Calculations on N on O's site next to Ta on Hf's site in HfO2 (Pca21) (in its lowest form at each charge) with DFT-HSE06 (remark: the supercell may bias an open shell's anisotropy; not checked against measurements) yield a P_min (q = -1, EF at VBM), lowest principal value of the elastic dipole tensor Pij (P > 0 for expansion) of -1.9 eV, a P2 (principal elastic dipole components ordered P1 ≤ P2 ≤ P3, positive = expansive), q = -1, EF = E_VBM of 3.5 eV and a largest principal elastic dipole component, q = -1, Fermi level referenced to and set at the VBM (positive sign for lattice dilation) of 4.9 eV. Calculations on a C atom (bonded to H and 2 C, and to Ru of the surface; one of 4 alike) of intact adsorbed NiCp2 on pristine Ru(0001) (adsorbate coverage of 0.99 per nm²) with PBEsol ΔSCF on r²SCAN+rVV10 geometries (remark: its lab check passed, but had no case like this; partly dissociated, with a bond stretched by over 18%) yield a C 1s binding energy (referenced to the Fermi level, calibrated to one measured line) of 284.00 eV. With r²SCAN+rVV10, we obtain for a C atom (in C9H17N2Zr; bonded to H, 2 C and Zr; one of 5 alike) of the adsorbed product of the step N-H* + ZrCp(NMe2)3 → N-Zr(C5H5)(NMe2)2* + HNMe2 on AlN(10-10) with coadsorbed NH2 and H, one on each first-layer Al and N atom, respectively (adsorbate coverage of 1.08 per nm²) (remark: the product may have lower forms) a bonded C–H distance of 1.08 Å, a bond distance R(C–C) of 1.41 Å, a bonded C–Zr distance of 2.62 Å and a perpendicular height above the outermost heavy atom of the adsorbate-free substrate of 3.5 Å. Calculations on a Sr–Sc defect pair (SrHf–ScHf) in ordered Hf0.5Zr0.5O2 (Pc, no. 7) (polar orthorhombic phase, Hf and Zr in alternate (001) planes, charge 0, spin 1/2, about C1 symmetry, nucleus: Sc with 7 O at 2.02 to 2.27 Å, part of the defect, 3.75 Å from the atom with the most spin) with DFT-HSE06 (remark: a lower, rearranged state exists) yield an atomic spin population (Voronoi partitioning) of 0.000 electrons.